tetragonal AgNi₂Ga (P4/mmm, no. 123), lattice fixed to that of PdNi₂Ga by PBEsol+DMFT => largest screened d-shell local moment in the paramagnetic phase 0.084 μB, largest unscreened (instantaneous) d-shell local moment 0.982 μB, quasiparticle mass renormalization 1.476
orthorhombic MgScCo₂Ni₂ (Imm2, no. 44) by r2SCAN => mean bond length at the Co site for 6-fold coordination 2.406 Å
laitakarite (Bi₄Se₂S), under 4.5 GPa pressure by r²SCAN+D3(BJ) => cell volume per atom 27 Å3/atom
CsNdSe2 (R-3m) by PBEsol => calculated electronic band gap 0.0 eV